Relaxed structures from a DFT study of interstitial C near the interface of nitrided SiO2 on 4H-SiC(11-20)

They can include metastable forms and reference structures, such as a clean host or a free molecule. Learned potentials proposed many of the starting structures, and made any amorphous part.

A periodic cell (C69H4N12O60Si107), relaxed in r2SCAN:
252
Lattice="10.6618 0 0 0 10.0772 0 0.2082 1.0451 27.3764" pbc="T T T"
C 2.737 2.159 0.542
Si 2.659 0.192 0.601
Si 0.954 2.89 0.629
Si 8.014 0.425 0.708
Si 9.927 5.378 0.688
Si 6.247 7.825 0.717
C 6.313 9.698 0.694
Si 6.275 2.877 0.782
N 0.868 4.652 0.841
Si 4.61 5.318 0.802
Si 0.981 7.842 0.819
N 7.857 2.171 0.92
N 6.225 4.626 0.913
N 4.663 7.067 0.911
N 1.03 9.611 0.858
N 10.055 7.114 0.96
C 0.051 2.138 2.131
C 8.939 4.671 2.144
C 3.632 9.678 2.135
C 8.975 9.712 2.139
Si 0.089 0.249 2.171
Si 5.388 0.276 2.197
C 5.357 2.16 2.242
Si 3.594 2.763 2.196
Si 8.918 2.785 2.185
C 3.591 4.66 2.228
Si 1.822 5.282 2.202
Si 7.176 5.296 2.215
C 7.228 7.183 2.174
Si 3.675 7.772 2.217
Si 9.002 7.806 2.2
C 1.906 7.161 2.253
Si 2.73 0.232 3.714
Si 8.081 0.258 3.73
C 2.703 2.132 3.723
Si 0.926 2.762 3.722
C 0.942 4.655 3.749
Si 9.831 5.294 3.736
Si 6.315 7.811 3.744
C 0.948 9.698 3.744
C 6.298 9.703 3.728
C 8.072 2.159 3.756
Si 6.279 2.777 3.765
C 6.291 4.671 3.769
Si 4.501 5.287 3.772
C 4.535 7.189 3.776
C 9.845 7.196 3.77
Si 0.972 7.804 3.774
Si 0.068 0.25 5.286
Si 5.403 0.25 5.273
C 0.058 2.143 5.277
C 5.388 2.145 5.29
Si 3.607 2.762 5.275
Si 8.946 2.771 5.294
C 3.61 4.652 5.297
C 8.946 4.661 5.281
Si 1.834 5.283 5.29
Si 7.171 5.293 5.299
C 1.853 7.18 5.302
C 7.186 7.188 5.287
Si 3.631 7.808 5.298
Si 8.96 7.811 5.299
C 3.622 9.697 5.268
C 8.953 9.699 5.278
C 2.722 2.142 6.82
C 8.053 2.147 6.831
Si 0.946 2.766 6.819
Si 6.276 2.77 6.826
C 0.947 4.654 6.827
C 6.279 4.659 6.833
Si 4.502 5.286 6.832
Si 9.836 5.289 6.824
C 4.512 7.183 6.836
C 9.844 7.183 6.833
Si 0.958 7.806 6.832
Si 6.288 7.809 6.821
C 0.953 9.695 6.83
C 6.284 9.697 6.814
Si 2.729 10.326 6.817
Si 8.061 10.33 6.819
Si 5.392 10.328 8.35
C 5.384 2.145 8.356
C 10.718 2.141 8.36
Si 3.608 2.767 8.365
Si 8.941 2.766 8.371
C 3.611 4.656 8.366
C 8.943 4.655 8.363
Si 1.834 5.286 8.364
Si 7.169 5.29 8.366
C 1.845 7.181 8.363
C 7.176 7.183 8.354
Si 3.62 7.807 8.371
Si 8.952 7.806 8.363
C 3.615 9.697 8.361
C 8.949 9.695 8.36
Si 0.063 10.325 8.373
C 2.715 2.142 9.911
C 8.046 2.142 9.911
Si 0.935 2.76 9.905
Si 6.269 2.77 9.892
C 0.941 4.649 9.9
C 6.276 4.658 9.9
Si 4.502 5.288 9.901
Si 9.827 5.282 9.904
C 4.514 7.185 9.91
C 9.843 7.177 9.896
Si 0.959 7.801 9.897
Si 6.29 7.808 9.889
C 0.95 9.691 9.925
C 6.282 9.695 9.88
Si 2.726 10.323 9.909
Si 8.059 10.325 9.9
C 10.705 2.134 11.441
C 5.383 2.153 11.422
C 8.925 4.646 11.448
C 3.62 4.663 11.437
Si 1.835 5.273 11.432
Si 7.152 5.291 11.44
C 1.851 7.18 11.42
C 7.179 7.188 11.42
Si 8.966 7.805 11.43
C 8.941 9.697 11.443
Si 5.4 10.329 11.41
Si 3.594 2.771 11.453
Si 8.922 2.752 11.463
Si 3.632 7.805 11.455
C 3.613 9.701 11.455
Si 10.718 10.314 11.476
C 6.293 9.697 12.947
C 2.666 2.148 13.031
C 8.02 2.13 13.041
Si 0.891 2.726 13.01
Si 6.252 2.774 12.98
C 0.93 4.63 12.978
C 6.265 4.664 13.016
Si 4.481 5.295 13
Si 9.844 5.288 12.96
C 4.552 7.177 13.025
C 9.888 7.175 12.962
Si 0.995 7.793 12.977
Si 6.319 7.802 12.978
Si 2.702 10.341 13.002
Si 8.07 10.303 13.011
C 0.949 9.681 13.078
N 2.01 7.109 14.244
N 10.575 2.01 14.325
N 5.225 2.141 14.256
N 3.489 4.628 14.312
N 7.322 7.141 14.278
Si 1.877 5.373 14.415
Si 8.934 7.821 14.442
N 9.008 9.584 14.351
Si 5.338 10.453 14.363
Si 8.991 2.769 14.538
Si 3.641 2.874 14.458
C 8.995 4.671 14.544
Si 7.239 5.381 14.464
Si 3.583 7.826 14.49
C 3.642 9.69 14.479
Si 10.598 10.334 14.566
H 3.137 10.053 15.385
O 6.322 10.067 15.571
O 0.91 5.157 15.732
H 8.411 2.273 15.805
O 6.455 4.923 15.803
O 9.639 7.112 15.754
Si 9.969 5.5 15.919
O 4.155 7.33 15.93
O 3.128 2.512 15.975
O 0.44 9.904 16.083
O 4.143 4.672 17.115
Si 5.727 5.036 17.222
Si 6.379 9.986 17.152
Si 3.318 3.312 17.389
O 9.506 5.042 17.403
Si 4.625 7.582 17.454
O 7.758 9.291 17.552
O 6.409 1.397 17.727
O 5.123 9.107 17.658
Si 0.524 9.935 17.719
O 5.834 6.549 17.763
O 1.875 3.57 18.038
O 0.416 1.396 18.178
O 6.389 3.977 18.241
O 1.93 9.351 18.26
O 4.202 2.477 18.471
O 3.438 7.296 18.512
O 10.061 9.091 18.54
Si 5.811 2.533 18.678
Si 0.952 2.66 19.009
Si 9.84 4.997 18.984
Si 8.507 9.222 18.973
O 0.389 6.035 19.301
O 10.31 3.515 19.427
Si 2.708 8.456 19.368
O 7.847 7.97 19.755
O 8.594 5.449 19.929
O 8.261 10.541 19.89
O 3.857 9.321 20.092
O 6.274 2.259 20.182
O 1.872 2.238 20.264
O 1.758 7.841 20.531
Si 0.593 6.752 20.743
Si 8.385 6.838 20.766
Si 7.184 1.131 20.902
O 9.846 7.416 21.212
O 6.157 10.041 21.381
Si 4.554 9.798 21.46
Si 2.485 1.943 21.713
O 3.89 1.159 21.773
O 0.881 5.634 21.884
O 7.426 6.608 22.039
O 7.994 1.883 22.074
O 1.376 1.025 22.461
O 2.753 3.298 22.573
O 4.258 8.66 22.571
O 9.604 3.943 22.691
O 6.9 4.178 22.818
Si 8.183 3.192 23.009
Si 10.702 5.063 23.155
Si 6.747 5.737 23.253
O 5.215 6.298 23.468
Si 4.896 7.87 23.826
O 9.921 6.24 23.904
Si 2.405 3.525 24.14
O 6.352 8.471 24.103
Si 1.192 10.994 24.058
O 1.14 4.52 24.209
O 10.293 1.101 24.327
O 8.23 2.662 24.545
O 1.914 9.654 24.584
O 7.542 5.832 24.676
O 1.961 2.121 24.8
O 7.997 10.117 24.827
O 3.649 3.979 25.046
Si 8.915 1.319 25.121
Si 8.921 6.661 25.111
O 3.98 8.201 25.131
Si 7.562 8.604 25.147
C 10.346 8.277 25.464
Si 2.889 9.195 25.8
O 10.343 9.298 25.948
Si 4.059 4.066 26.606
O 9.41 6.136 26.609
O 3.447 10.509 26.632
O 9.094 1.389 26.717
O 7.06 8.38 26.671
O 5.6 3.518 26.825
H 0.415 3.614 26.774
O 4.126 5.684 26.87
O 1.989 8.37 26.865
H 5.973 11.076 27.179

A periodic cell (C69H4N12O60Si107, charge +1, net moment 1 μB), relaxed in r2SCAN:
252
Lattice="10.6618 0 0 0 10.0772 0 0.2082 1.0451 27.3764" pbc="T T T"
C 10.395 7.331 0.143
Si 2.774 0.329 0.571
C 2.764 2.229 0.564
Si 0.957 2.866 0.634
Si 8.021 0.405 0.714
Si 9.792 5.105 0.661
Si 6.188 7.83 0.715
Si 1.312 8.059 0.651
C 6.316 9.7 0.706
Si 6.266 2.869 0.791
N 0.801 4.64 0.848
Si 4.583 5.32 0.777
N 9.451 6.916 0.839
N 1.15 9.763 0.805
N 7.85 2.147 0.917
N 6.202 4.623 0.913
N 4.632 7.06 0.932
C 0.034 2.128 2.134
C 3.648 9.691 2.122
C 8.979 9.691 2.141
Si 0.114 0.249 2.15
Si 5.399 0.281 2.214
Si 8.886 2.726 2.217
Si 3.588 2.791 2.214
C 8.871 4.6 2.177
C 3.557 4.682 2.212
Si 1.779 5.292 2.181
Si 7.112 5.278 2.242
C 1.837 7.186 2.189
C 7.111 7.175 2.218
Si 3.657 7.779 2.218
C 5.347 2.166 2.252
Si 8.818 7.828 2.311
Si 2.726 0.238 3.71
C 2.688 2.137 3.722
Si 0.911 2.76 3.726
C 0.917 4.66 3.736
Si 9.801 5.263 3.741
C 9.811 7.171 3.727
Si 0.936 7.813 3.74
C 0.941 9.695 3.722
C 6.283 9.698 3.744
Si 8.063 0.246 3.758
C 8.044 2.134 3.775
Si 6.252 2.77 3.784
C 6.248 4.663 3.784
Si 4.458 5.29 3.776
C 4.469 7.19 3.788
Si 6.238 7.81 3.777
Si 0.057 0.246 5.282
Si 5.382 0.25 5.291
C 0.041 2.141 5.273
C 5.364 2.142 5.3
Si 3.584 2.761 5.288
Si 8.927 2.76 5.308
C 3.579 4.651 5.295
C 8.917 4.652 5.279
Si 1.805 5.283 5.29
Si 7.14 5.287 5.311
C 1.809 7.181 5.275
C 7.152 7.182 5.288
Si 3.586 7.812 5.31
Si 8.927 7.801 5.302
C 3.601 9.699 5.266
C 8.944 9.685 5.281
C 2.702 2.141 6.825
C 8.036 2.14 6.835
Si 0.928 2.763 6.827
Si 6.256 2.767 6.839
C 0.924 4.652 6.822
C 6.256 4.655 6.837
Si 4.477 5.285 6.838
Si 9.813 5.281 6.829
C 4.483 7.182 6.832
C 9.819 7.175 6.819
Si 0.931 7.804 6.825
Si 6.261 7.806 6.833
C 0.936 9.692 6.822
C 6.266 9.693 6.819
Si 2.711 10.327 6.824
Si 8.044 10.323 6.831
C 1.824 7.179 8.349
C 5.368 2.143 8.362
C 10.702 2.139 8.36
Si 3.592 2.766 8.376
Si 8.925 2.763 8.38
C 3.592 4.654 8.366
C 8.924 4.651 8.361
Si 1.816 5.284 8.366
Si 7.15 5.287 8.373
C 7.156 7.18 8.353
Si 3.6 7.806 8.376
Si 8.932 7.802 8.365
C 3.598 9.695 8.361
C 8.935 9.691 8.361
Si 5.376 10.327 8.362
Si 10.71 10.323 8.376
C 2.702 2.141 9.917
C 8.033 2.14 9.914
Si 0.923 2.759 9.91
Si 6.256 2.769 9.901
C 0.927 4.648 9.896
C 6.262 4.657 9.901
Si 4.487 5.287 9.905
Si 9.813 5.28 9.906
C 4.498 7.184 9.906
C 9.829 7.175 9.888
Si 0.944 7.8 9.895
Si 6.275 7.807 9.895
C 0.938 9.69 9.92
C 6.269 9.694 9.883
Si 2.713 10.323 9.916
Si 8.046 10.324 9.908
C 10.697 2.134 11.442
C 5.373 2.153 11.426
C 8.916 4.646 11.445
C 3.61 4.662 11.437
Si 1.825 5.273 11.432
Si 7.143 5.292 11.441
C 1.841 7.18 11.413
C 7.17 7.188 11.417
Si 8.956 7.805 11.43
C 8.933 9.696 11.442
Si 5.39 10.329 11.42
Si 3.584 2.771 11.465
Si 8.912 2.751 11.469
Si 3.621 7.805 11.455
C 3.603 9.702 11.457
Si 10.71 10.314 11.479
C 8.013 2.131 13.042
C 2.66 2.151 13.044
Si 0.885 2.728 13.015
Si 6.245 2.777 12.984
C 0.926 4.631 12.975
C 6.26 4.666 13.012
Si 4.476 5.296 13.001
Si 9.839 5.288 12.959
C 4.546 7.178 13.015
C 9.882 7.176 12.956
Si 0.989 7.794 12.975
Si 6.312 7.804 12.98
C 6.286 9.697 12.953
Si 2.699 10.343 13.011
Si 8.062 10.303 13.015
C 0.945 9.682 13.073
N 2.009 7.111 14.237
N 10.568 2.01 14.323
N 5.22 2.148 14.257
N 3.488 4.631 14.314
N 7.318 7.144 14.275
N 9.005 9.583 14.347
Si 1.879 5.376 14.411
Si 8.931 7.821 14.441
Si 5.343 10.463 14.375
Si 8.985 2.771 14.54
Si 3.641 2.879 14.477
C 8.994 4.672 14.54
Si 7.238 5.384 14.46
Si 3.584 7.827 14.484
C 3.645 9.693 14.486
Si 10.594 10.334 14.559
H 3.136 10.047 15.392
O 6.355 10.126 15.576
O 0.918 5.154 15.726
O 9.641 7.109 15.747
H 8.405 2.277 15.808
O 6.45 4.923 15.79
Si 9.978 5.498 15.911
O 4.183 7.321 15.906
O 3.156 2.521 16.007
O 0.45 9.897 16.065
O 4.165 4.683 17.137
Si 5.749 5.05 17.221
Si 6.416 10.012 17.157
Si 3.357 3.315 17.426
O 9.546 5.029 17.397
Si 4.658 7.594 17.424
O 5.157 9.117 17.619
O 7.797 9.32 17.562
Si 0.548 9.96 17.696
O 6.445 1.403 17.78
O 5.864 6.566 17.751
O 0.402 1.426 18.126
O 1.923 3.56 18.099
O 6.437 4.002 18.23
O 1.98 9.424 18.224
O 4.256 2.502 18.516
O 3.456 7.33 18.472
O 10.108 9.111 18.544
Si 5.868 2.57 18.705
Si 0.961 2.639 19.016
Si 9.896 5.003 18.971
Si 8.555 9.262 18.98
O 0.453 6.036 19.286
Si 2.76 8.515 19.316
O 10.345 3.524 19.449
O 7.906 8.014 19.778
O 8.638 5.472 19.884
O 8.32 10.582 19.903
O 3.941 9.356 20.029
O 6.376 2.356 20.21
O 1.825 2.119 20.28
O 1.798 7.921 20.479
Si 0.68 6.788 20.706
Si 8.454 6.846 20.736
Si 7.268 1.206 20.918
O 9.917 7.387 21.212
Si 4.609 9.799 21.419
O 6.191 10.159 21.393
Si 2.387 1.821 21.747
O 3.788 1.038 21.855
O 1.067 5.713 21.865
O 7.49 6.576 21.996
O 8.125 1.923 22.099
O 1.225 0.96 22.501
O 4.426 8.576 22.463
O 2.678 3.165 22.613
O 9.732 4.09 22.625
O 7.045 4.165 22.924
Si 8.383 3.238 23.01
Si 0.219 5.15 23.122
Si 6.867 5.747 23.246
O 5.349 6.309 23.528
Si 5.117 7.919 23.75
O 10.187 6.341 23.948
O 6.62 8.462 23.956
Si 1.104 10.857 24.098
Si 2.351 3.422 24.173
O 1.251 4.583 24.223
O 8.664 2.736 24.54
O 10.234 10.644 24.512
O 7.693 5.93 24.639
O 2.07 9.661 24.578
O 1.664 2.112 24.829
O 7.653 10.466 25.037
O 3.634 3.785 25.074
Si 9.105 6.55 25.099
O 4.316 8.451 25.068
Si 8.973 1.299 25.195
O 8.962 8.159 25.204
Si 7.515 8.879 25.211
Si 3.177 9.385 25.714
O 9.487 5.87 26.536
O 3.599 10.762 26.547
Si 4.072 4.062 26.594
O 6.894 8.401 26.627
O 9.214 1.321 26.797
O 5.609 3.513 26.829
H 0.441 3.581 26.772
O 4.133 5.688 26.817
O 2.467 8.522 26.87
H 5.985 11.093 27.193

A periodic cell (C69H4N12O60Si107, charge +2), relaxed in r2SCAN:
252
Lattice="10.6618 0 0 0 10.0772 0 0.2082 1.0451 27.3764" pbc="T T T"
Si 2.641 0.138 0.604
C 2.735 2.089 0.558
Si 0.962 2.82 0.647
Si 8.013 0.384 0.742
C 6.303 9.658 0.697
Si 6.27 2.819 0.788
Si 4.596 5.241 0.778
Si 9.968 5.275 0.765
Si 0.97 7.8 0.801
Si 6.197 7.791 0.761
N 1.012 9.558 0.849
N 7.863 2.123 0.906
N 0.893 4.589 0.86
N 6.23 4.576 0.884
N 4.639 7.007 0.873
N 10.011 7.063 0.858
C 0.048 2.084 2.134
C 7.218 7.128 2.139
C 3.626 9.621 2.117
C 8.969 9.661 2.137
Si 0.087 0.199 2.184
Si 5.375 0.235 2.22
C 5.356 2.113 2.242
Si 3.591 2.708 2.211
Si 8.92 2.727 2.201
C 3.598 4.606 2.216
C 8.936 4.617 2.158
Si 1.837 5.224 2.225
Si 7.166 5.237 2.214
C 1.885 7.107 2.224
Si 3.656 7.719 2.211
Si 8.977 7.768 2.196
Si 2.725 0.187 3.722
Si 8.073 0.214 3.748
C 2.702 2.084 3.724
Si 0.928 2.714 3.738
C 9.842 7.147 3.732
C 0.945 9.651 3.739
C 6.292 9.656 3.724
C 8.069 2.111 3.754
Si 6.277 2.732 3.776
C 0.945 4.608 3.753
C 6.292 4.627 3.76
Si 4.503 5.238 3.775
Si 9.834 5.243 3.759
C 4.524 7.14 3.756
Si 0.969 7.762 3.771
Si 6.298 7.768 3.751
Si 0.067 0.209 5.295
Si 5.398 0.211 5.285
C 0.057 2.102 5.276
C 5.387 2.105 5.288
Si 3.607 2.721 5.288
Si 8.946 2.728 5.304
C 3.612 4.611 5.29
C 8.945 4.619 5.282
Si 1.836 5.241 5.302
Si 7.171 5.252 5.304
C 1.849 7.139 5.288
C 7.183 7.146 5.27
Si 3.626 7.767 5.299
Si 8.956 7.771 5.292
C 3.62 9.655 5.26
C 8.952 9.656 5.272
C 2.722 2.107 6.82
C 8.054 2.11 6.829
Si 0.947 2.73 6.829
Si 6.277 2.735 6.835
C 0.948 4.619 6.826
C 6.28 4.624 6.827
Si 4.503 5.251 6.837
Si 9.837 5.253 6.834
C 4.51 7.147 6.824
C 9.842 7.147 6.815
Si 0.956 7.771 6.833
Si 6.285 7.774 6.823
C 0.953 9.659 6.826
C 6.283 9.661 6.81
Si 2.727 10.291 6.824
Si 8.059 10.294 6.828
C 7.176 7.153 8.345
C 5.386 2.115 8.355
C 10.719 2.111 8.359
Si 3.61 2.737 8.374
Si 8.943 2.736 8.378
C 3.612 4.626 8.363
C 8.944 4.625 8.361
Si 1.836 5.256 8.371
Si 7.17 5.26 8.37
C 1.845 7.15 8.354
Si 3.619 7.777 8.372
Si 8.951 7.776 8.361
C 3.615 9.666 8.357
C 8.95 9.664 8.356
Si 0.063 10.295 8.379
Si 5.392 10.299 8.357
C 2.717 2.117 9.912
C 8.047 2.118 9.91
Si 0.938 2.736 9.909
Si 6.271 2.746 9.897
C 0.943 4.625 9.899
C 6.278 4.634 9.898
Si 4.504 5.263 9.904
Si 9.829 5.257 9.908
C 4.515 7.16 9.902
C 9.844 7.152 9.886
Si 0.96 7.777 9.897
Si 6.29 7.784 9.89
C 0.952 9.666 9.92
C 6.283 9.67 9.879
Si 2.727 10.299 9.914
Si 8.06 10.301 9.903
C 5.386 2.134 11.423
C 10.708 2.115 11.44
C 3.623 4.643 11.436
C 8.928 4.627 11.448
Si 1.838 5.254 11.435
Si 7.155 5.273 11.442
C 1.854 7.16 11.415
C 7.182 7.169 11.414
Si 8.969 7.786 11.427
C 8.944 9.678 11.439
Si 5.401 10.31 11.415
Si 8.924 2.733 11.467
Si 3.597 2.751 11.46
Si 3.634 7.786 11.452
C 3.615 9.682 11.454
Si 10.721 10.295 11.477
C 2.668 2.135 13.039
C 8.021 2.118 13.041
Si 0.894 2.714 13.011
Si 6.253 2.764 12.982
C 0.934 4.616 12.978
C 6.269 4.653 13.016
Si 4.485 5.281 13
Si 9.848 5.274 12.962
C 4.556 7.163 13.014
C 9.892 7.16 12.956
Si 0.999 7.779 12.975
Si 6.321 7.789 12.975
C 6.295 9.683 12.951
Si 2.708 10.328 13.006
Si 8.07 10.291 13.008
C 0.954 9.667 13.074
N 2.017 7.1 14.241
N 10.575 2 14.32
N 5.222 2.14 14.255
N 3.493 4.621 14.314
N 7.325 7.133 14.274
N 9.009 9.573 14.341
Si 1.883 5.365 14.414
Si 8.938 7.813 14.432
Si 5.348 10.455 14.367
Si 8.993 2.759 14.54
Si 3.643 2.87 14.469
Si 7.244 5.374 14.464
Si 3.593 7.816 14.478
C 3.655 9.681 14.483
Si 10.594 10.327 14.549
C 9 4.663 14.551
H 3.142 10.037 15.388
O 6.363 10.145 15.578
O 0.917 5.152 15.734
O 9.646 7.115 15.747
H 8.416 2.262 15.809
O 6.464 4.927 15.809
Si 9.98 5.506 15.915
O 4.194 7.323 15.908
O 3.141 2.532 16.003
O 0.426 9.907 16.072
O 4.155 4.707 17.127
Si 5.741 5.065 17.225
Si 6.408 10.05 17.155
Si 3.325 3.353 17.404
O 9.537 5.09 17.425
Si 4.662 7.61 17.421
O 5.175 9.127 17.625
O 7.813 9.418 17.583
Si 0.528 10.021 17.689
O 6.394 1.433 17.803
O 5.855 6.577 17.774
O 0.373 1.496 18.094
O 1.891 3.63 18.076
O 1.962 9.489 18.216
O 6.402 4.024 18.267
O 4.195 2.539 18.521
O 3.448 7.379 18.47
O 10.105 9.209 18.605
Si 5.801 2.598 18.714
Si 0.93 2.706 18.982
Si 9.874 5.065 18.995
Si 8.548 9.362 19.004
O 0.434 6.093 19.331
Si 2.752 8.577 19.286
O 10.324 3.584 19.469
O 7.907 8.095 19.783
O 8.633 5.546 19.95
O 3.929 9.443 19.989
O 8.267 10.647 19.979
O 1.798 2.177 20.248
O 6.263 2.368 20.241
O 1.804 7.994 20.477
Si 0.682 6.875 20.721
Si 8.463 6.952 20.747
Si 7.179 1.255 20.959
O 9.924 7.472 21.255
Si 4.533 9.853 21.408
O 6.127 10.186 21.481
Si 2.334 1.87 21.71
O 3.739 1.098 21.863
O 1.079 5.828 21.922
O 7.49 6.786 22.041
O 7.995 2.042 22.15
O 1.173 0.978 22.438
O 4.189 8.606 22.415
O 2.59 3.203 22.61
O 9.76 4.119 22.601
Si 8.366 3.359 23.003
O 7.11 4.391 23.028
Si 0.239 5.172 23.122
Si 6.862 5.962 23.268
O 5.303 6.391 23.512
Si 4.765 7.91 23.721
O 10.118 6.313 23.997
O 6.17 8.732 23.991
Si 0.981 10.886 24.019
Si 2.309 3.41 24.185
O 1.235 4.609 24.256
O 10.057 10.784 24.334
O 8.61 2.918 24.571
O 1.764 9.589 24.557
O 7.628 6.365 24.699
O 1.586 2.09 24.795
O 7.539 10.647 24.902
O 3.609 3.702 25.081
O 3.894 8.222 25.051
Si 8.904 1.461 25.159
Si 9.13 6.452 25.211
Si 6.887 9.283 25.239
O 9.435 8.231 25.47
Si 2.768 9.172 25.754
C 10.086 8.951 26.154
Si 4.052 3.953 26.617
O 6.964 8.464 26.568
O 3.376 10.46 26.583
O 9.114 1.306 26.734
O 9.492 5.952 26.663
O 5.61 3.435 26.821
H 0.426 3.573 26.781
O 4.128 5.585 26.833
O 1.882 8.307 26.796
H 5.931 11.084 27.22
